Simulation summary

The (10-12) facet of Y2InZrN2 [#194] was studied in PBEsol, where its surface energy equals 1.4 J/m².
Within Boltzmann equation in PET-MAD, on a structure that the potential relaxed and DFT didn't, with K's mass set to 85.5, potassium aluminate [#61] (temperature: 300, mass of: K, mass: 85.5) is found to have a share of the lattice thermal conductivity that is tunnelling between modes at 300 K by the Boltzmann equation in a learned potential, with one element's mass changed of 50.15 %, a share of the heat-carrying phonons' scattering that is by four-phonon collisions at 300 K by the Boltzmann equation in a learned potential, with one element's mass changed of 15.5 %, a free path beyond which half of the heat is carried at 300 K by the Boltzmann equation in a learned potential, with one element's mass changed of 1.5 nm, a lattice thermal conductivity along a at 300 K by the Boltzmann equation in a learned potential, with one element's mass changed of 1.62 W/(m K), a lattice thermal conductivity along b at 300 K by the Boltzmann equation in a learned potential, with one element's mass changed of 1.62 W/(m K) and a lattice thermal conductivity along c at 300 K by the Boltzmann equation in a learned potential, with one element's mass changed of 1.89 W/(m K).
FeIr [#123] was studied in r2SCAN, where its volume equals 13 Å³ per atom.
Within HSE06, spinel tricobalt tetraselenide [#227] is found to have a calculated least direct gap of 1.81 eV.
Within r2SCAN, PtSc6N4 [I4/mmm] is found to have a resistivity at 300 K of a square wire 8 nm wide in r2SCAN of 29.4 μΩ cm.
The (011) facet of Ba2LaGaTeSe4 [#46] was studied in r2SCAN, where its surface energy equals 0.4 J/m².
Within Boltzmann equation in the hybrid HSE06, MgCoAlO4 [#91] (temperature: 300) is found to have a mean lattice thermal conductivity at 300 K by the Boltzmann equation in HSE06 of 44.63 W/(m K), a lattice thermal conductivity in HSE06 at 300 K in the worst direction of 43.6 W/(m K), a ratio of the best direction's lattice thermal conductivity to the worst's at 300 K by the Boltzmann equation in HSE06 of 1.07, a mean width of the phonons, as a share of their frequency, at 300 K by the Boltzmann equation in HSE06 of 0.48 % and a share of the lattice thermal conductivity that is tunnelling between modes at 300 K by the Boltzmann equation in HSE06 of 1.34 %.
ordered BeSn0.5Si0.5P2 [#115] was studied in DD-r2SCANH with spin-orbit coupling, where its excess of the least direct gap over the band gap by DD-r2SCANH equals 0.31 eV.